Q: What does PBEsol ΔSCF on r2SCAN+rVV10 geometries give for a surface Al atom (bonded to 6 O; 0.7 Å below the adsorbate-free surface's top heavy atom) beside reacted SiMe2Cl2 (split into C2H6ClSi (on O) and Cl (on Al)) on bare (0001) surface of α-Al2O3 (adsorbed at a surface density of 0.73 × 10¹⁴ per cm²) (remark: its lab check passed, but had no case like this; its calibration, in a metal, may not carry over; other products may be lower)?
A: The BE(Al 2p3/2) relative to E_vac of the surface prior to adsorption (single-line experimental calibration) is 78.54 eV.